Calculations on the surface step SiHOC(CH3)(CHC(CH3)(O))* → SiOC(CH3)(CHC(CH3)(O))* + H* on the Mo(321) surface with harmonic transition-state theory on optB88-vdW//rev-vdW-DF2 (remark: the same calculation in rev-vdW-DF2 missed its lab check on barriers) yield a log10 of the forward rate constant in s⁻¹ at 200 °C of 12.9, a log10 of the forward rate constant in s⁻¹ at 300 °C of 13.0, a log10 of the forward rate constant in s⁻¹ at 400 °C of 13.0 and a log10 of the reverse rate coefficient in s⁻¹ per surface site at 300 °C, for unit coverages of the reacting species of 6.9. With harmonic transition-state theory on rev-vdW-DF2, we obtain for the reaction Ti(N(CH3)2)2(NH2)Cl2* → Ti(N(CH3)2)2(NH2)Cl* + Cl* on N/Ti-terminated TiN(100) (remark: this method missed its lab check on barriers) a log10 of the forward rate constant in s⁻¹ at 200 °C of 6.7, a log10 of the forward rate constant in s⁻¹ at 300 °C of 7.7, a log10 of the forward rate constant in s⁻¹ at 400 °C of 8.5 and a log10 of the reverse rate coefficient in s⁻¹ per surface site at 300 °C, for unit coverages of the reacting species of 6.5. With harmonic transition-state theory on r²SCAN+rVV10//rev-vdW-DF2, we obtain for the reaction CH3C(C)C(CH3)CO* + O* → CH2C(C)C(CH3)CO* + OH* on Ru(10-15) (remark: the same calculation in rev-vdW-DF2 missed its lab check on barriers) a log10 of the forward reaction rate per site in s⁻¹ at unit coverages and 200 °C of 0.3, a log10 of the forward reaction rate per site in s⁻¹ at unit coverages and 300 °C of 2.4, a log10 of the forward reaction rate per site in s⁻¹ at unit coverages and 400 °C of 3.9 and a log10 of the reverse rate coefficient in s⁻¹ per surface site at 300 °C, for unit coverages of the reacting species of 0.6. With harmonic transition-state theory on optB88-vdW//rev-vdW-DF2, we obtain for the reaction Zn(C2H5)* + H* → Zn* + C2H6* on Ir(111) (remark: the same calculation in rev-vdW-DF2 missed its lab check on barriers) a log10 of the forward reaction rate per site in s⁻¹ at unit coverages and 200 °C of 1.2, a log10 of the forward reaction rate per site in s⁻¹ at unit coverages and 300 °C of 3.1, a log10 of the forward reaction rate per site in s⁻¹ at unit coverages and 400 °C of 4.5 and a log10 of the reverse rate coefficient in s⁻¹ per surface site at 300 °C, for unit coverages of the reacting species of 2.8. Calculations on H atom transfer from adsorbed SiH2N(CH3)2 to the Si-terminated CoSi2(111) surface, leaving SiHN(CH3)2* with harmonic transition-state theory on RPBE//rev-vdW-DF2 yield a log10 of the forward rate constant in s⁻¹ at 200 °C of 7.5, a log10 of the forward rate constant in s⁻¹ at 300 °C of 8.5, a log10 of the forward rate constant in s⁻¹ at 400 °C of 9.2 and a log10 of the reverse rate coefficient in s⁻¹ per surface site at 300 °C, for unit coverages of the reacting species of 8.3. With harmonic transition-state theory on r²SCAN+rVV10//rev-vdW-DF2, we obtain for the bond scission of adsorbed C2H4 that gives CH2CH* and H* on cobalt (0001) (remark: the same calculation in rev-vdW-DF2 missed its lab check on barriers) a log10 of the forward rate constant in s⁻¹ at 200 °C of 7.3, a log10 of the forward rate constant in s⁻¹ at 300 °C of 8.3, a log10 of the forward rate constant in s⁻¹ at 400 °C of 9.0, a log10 of the reverse rate coefficient in s⁻¹ per surface site at 300 °C, for unit coverages of the reacting species of 8.8 and a log10 of the reactive sticking coefficient at 300 °C of 0.0. With harmonic transition-state theory on optB88-vdW//rev-vdW-DF2, we obtain for the reaction RhO(MeCp)* → Rh(MeCp)* + O* on Rh(211) (remark: the same calculation in rev-vdW-DF2 missed its lab check on barriers) a log10 of the forward rate constant in s⁻¹ at 200 °C of 11.6, a log10 of the forward rate constant in s⁻¹ at 300 °C of 11.7, a log10 of the forward rate constant in s⁻¹ at 400 °C of 11.9 and a log10 of the reverse rate coefficient in s⁻¹ per surface site at 300 °C, for unit coverages of the reacting species of 7.9. With harmonic transition-state theory on optB88-vdW//rev-vdW-DF2, we obtain for adsorbed NbBr5 + adsorbed Si → adsorbed NbBr4 + adsorbed SiBr on Si-terminated NbSi2(10-12) (remark: the same calculation in rev-vdW-DF2 missed its lab check on barriers; further bonds break past the saddle) a log10 of the forward reaction rate per site in s⁻¹ at unit coverages and 200 °C of 7.4, a log10 of the forward reaction rate per site in s⁻¹ at unit coverages and 300 °C of 8.3, a log10 of the forward reaction rate per site in s⁻¹ at unit coverages and 400 °C of 9.0 and a log10 of the reverse rate coefficient in s⁻¹ per surface site at 300 °C, for unit coverages of the reacting species of 1.5. Calculations on the reaction Ni(Cp)* → Ni* + (Cp)* on Ni-terminated δ-Ni2Si(100) (axes b < a < c) with harmonic transition-state theory on RPBE//rev-vdW-DF2 (remark: the saddle has no imaginary mode on a rigid slab) yield a log10 of the forward rate constant in s⁻¹ at 200 °C of 7.2, a log10 of the forward rate constant in s⁻¹ at 300 °C of 8.2, a log10 of the forward rate constant in s⁻¹ at 400 °C of 9.0 and a log10 of the reverse rate coefficient in s⁻¹ per surface site at 300 °C, for unit coverages of the reacting species of 10.4. With harmonic transition-state theory on rev-vdW-DF2, we obtain for the reaction CH2CH* → CH2* + CH* on Si-terminated tetragonal WSi2(112) (remark: this method missed its lab check on barriers; the surface itself rearranges) a log10 of the forward rate constant in s⁻¹ at 200 °C of 5.0, a log10 of the forward rate constant in s⁻¹ at 300 °C of 6.5, a log10 of the forward rate constant in s⁻¹ at 400 °C of 7.5 and a log10 of the reverse rate coefficient in s⁻¹ per surface site at 300 °C, for unit coverages of the reacting species of 3.0. With harmonic transition-state theory on r²SCAN+rVV10//rev-vdW-DF2, we obtain for the reaction CH2CHCH2* → CH2CHCH* + H* on Al/Co-terminated CoAl(110) (remark: the same calculation in rev-vdW-DF2 missed its lab check on barriers; the slab's lower magnetic state isn't used) a log10 of the forward rate constant in s⁻¹ at 200 °C of 8.9, a log10 of the forward rate constant in s⁻¹ at 300 °C of 9.5, a log10 of the forward rate constant in s⁻¹ at 400 °C of 10.0 and a log10 of the reverse rate coefficient in s⁻¹ per surface site at 300 °C, for unit coverages of the reacting species of 6.8. Calculations on Cl atom transfer from adsorbed MoO2Cl2 to the Si-terminated Mo3Si(110) surface, leaving MoO2Cl* with harmonic transition-state theory on r²SCAN+rVV10//rev-vdW-DF2 (remark: the same calculation in rev-vdW-DF2 missed its lab check on barriers; it probably has a faster way to split) yield a log10 of the forward rate constant in s⁻¹ at 200 °C of 9.7, a log10 of the forward rate constant in s⁻¹ at 300 °C of 10.2, a log10 of the forward rate constant in s⁻¹ at 400 °C of 10.6, a log10 of the reverse rate coefficient in s⁻¹ per surface site at 300 °C, for unit coverages of the reacting species of 8.2 and a log10 of the reactive sticking coefficient at 300 °C of 0.0. With harmonic transition-state theory on optB88-vdW//rev-vdW-DF2, we obtain for the reaction Cu(hfac)(cod)* → Cu(CF3C(O)CC(CF3)O)(cod)* + H* on Cu(111) (cod: 1,5-cyclooctadiene, hfac: hexafluoroacetylacetonate) (remark: the same calculation in rev-vdW-DF2 missed its lab check on barriers; only an estimate, as no saddle converged) a log10 of the forward rate constant in s⁻¹ at 200 °C of 1.2, a log10 of the forward rate constant in s⁻¹ at 300 °C of 3.3, a log10 of the forward rate constant in s⁻¹ at 400 °C of 4.7, a log10 of the reverse rate coefficient in s⁻¹ per surface site at 300 °C, for unit coverages of the reacting species of 6.1 and a log10 of the reactive sticking coefficient at 300 °C of -3.2. With harmonic transition-state theory on optB88-vdW//rev-vdW-DF2, we obtain for H atom transfer from adsorbed CH3CHCH to the Al-terminated Al3Ta(110) surface, leaving CH3CCH* (remark: the same calculation in rev-vdW-DF2 missed its lab check on barriers) a log10 of the forward rate constant in s⁻¹ at 200 °C of 1.4, a log10 of the forward rate constant in s⁻¹ at 300 °C of 3.2, a log10 of the forward rate constant in s⁻¹ at 400 °C of 4.6 and a log10 of the reverse rate coefficient in s⁻¹ per surface site at 300 °C, for unit coverages of the reacting species of 8.0. Calculations on the elementary step ScBr3* + AlI2* → AlBrI2* + ScBr2* on Al/Sc-terminated Al3Sc(111) with harmonic transition-state theory on RPBE//rev-vdW-DF2 (remark: the barrier may be too low, as DFT didn't follow the whole path) yield a log10 of the forward reaction rate per site in s⁻¹ at unit coverages and 200 °C of 5.7, a log10 of the forward reaction rate per site in s⁻¹ at unit coverages and 300 °C of 6.9, a log10 of the forward reaction rate per site in s⁻¹ at unit coverages and 400 °C of 7.7 and a log10 of the reverse rate coefficient in s⁻¹ per surface site at 300 °C, for unit coverages of the reacting species of 12.8. With harmonic transition-state theory on optB88-vdW//rev-vdW-DF2, we obtain for the reaction CH2* → CH* + H* on Si/Ti-terminated C54-TiSi2(131) (axes a < b < c) (remark: the same calculation in rev-vdW-DF2 missed its lab check on barriers) a log10 of the forward rate constant in s⁻¹ at 200 °C of 5.3, a log10 of the forward rate constant in s⁻¹ at 300 °C of 6.6, a log10 of the forward rate constant in s⁻¹ at 400 °C of 7.6 and a log10 of the reverse rate coefficient in s⁻¹ per surface site at 300 °C, for unit coverages of the reacting species of 7.0. With harmonic transition-state theory on optB88-vdW//rev-vdW-DF2, we obtain for the reaction MoO(OH)Br2* → MoOBr2* + OH* on Mo/N-terminated β-Mo2N(001) (remark: the same calculation in rev-vdW-DF2 missed its lab check on barriers) a log10 of the forward rate constant in s⁻¹ at 200 °C of 3.0, a log10 of the forward rate constant in s⁻¹ at 300 °C of 4.8, a log10 of the forward rate constant in s⁻¹ at 400 °C of 6.1 and a log10 of the reverse rate coefficient in s⁻¹ per surface site at 300 °C, for unit coverages of the reacting species of 11.8. Calculations on H atom transfer from adsorbed CNH to the Si-terminated (112) surface of tetragonal MoSi2, leaving CN* with harmonic transition-state theory on RPBE//rev-vdW-DF2 yield a log10 of the forward rate constant in s⁻¹ at 200 °C of 6.9, a log10 of the forward rate constant in s⁻¹ at 300 °C of 8.3, a log10 of the forward rate constant in s⁻¹ at 400 °C of 9.2 and a log10 of the reverse rate coefficient in s⁻¹ per surface site at 300 °C, for unit coverages of the reacting species of -0.3. Calculations on Ti(C2H5)Cl3(ads) → TiCl3(ads) + C2H5(ads) on Al3Ti(110) with Al termination with harmonic transition-state theory on r²SCAN+rVV10//rev-vdW-DF2 (remark: the same calculation in rev-vdW-DF2 missed its lab check on barriers) yield a log10 of the forward rate constant in s⁻¹ at 200 °C of 8.0, a log10 of the forward rate constant in s⁻¹ at 300 °C of 9.0 and a log10 of the forward rate constant in s⁻¹ at 400 °C of 9.8. With harmonic transition-state theory on r²SCAN+rVV10//rev-vdW-DF2, we obtain for scission of SiFI3* into SiFI2* and I* on Si-terminated MnP-type RhSi(011) (cell axes ordered b < a < c) (remark: the same calculation in rev-vdW-DF2 missed its lab check on barriers; no saddle, as the path falls straight to the products) a log10 of the forward rate constant in s⁻¹ at 200 °C of 12.5, a log10 of the forward rate constant in s⁻¹ at 300 °C of 12.5, a log10 of the forward rate constant in s⁻¹ at 400 °C of 12.6, a log10 of the reverse rate coefficient in s⁻¹ per surface site at 300 °C, for unit coverages of the reacting species of -2.4 and a log10 of the reactive sticking coefficient at 300 °C of 0.0. With harmonic transition-state theory on RPBE//rev-vdW-DF2, we obtain for the reaction CH2NH2* → CH2NH* + H* on Al-terminated RuAl(100) a log10 of the forward rate constant in s⁻¹ at 200 °C of 2.8, a log10 of the forward rate constant in s⁻¹ at 300 °C of 4.6, a log10 of the forward rate constant in s⁻¹ at 400 °C of 5.8 and a log10 of the reverse rate coefficient in s⁻¹ per surface site at 300 °C, for unit coverages of the reacting species of 6.3. Calculations on the reaction cyclo[CCHCHCHCH]* → cyclo[CCCHCHCH]* + H* on Al/Ni-terminated NiAl(110) with harmonic transition-state theory on RPBE//rev-vdW-DF2 yield a log10 of the forward rate constant in s⁻¹ at 200 °C of 7.3, a log10 of the forward rate constant in s⁻¹ at 300 °C of 8.3, a log10 of the forward rate constant in s⁻¹ at 400 °C of 9.1 and a log10 of the reverse rate coefficient in s⁻¹ per surface site at 300 °C, for unit coverages of the reacting species of 7.2. With harmonic transition-state theory on RPBE//rev-vdW-DF2, we obtain for Br atom transfer from adsorbed TaBr5 to the Si-terminated TaSi2(10-12) surface, leaving TaBr4* a log10 of the forward rate constant in s⁻¹ at 200 °C of 9.1, a log10 of the forward rate constant in s⁻¹ at 300 °C of 9.7, a log10 of the forward rate constant in s⁻¹ at 400 °C of 10.1, a log10 of the reverse rate coefficient in s⁻¹ per surface site at 300 °C, for unit coverages of the reacting species of 1.5 and a log10 of the reactive sticking coefficient at 300 °C of -6.3.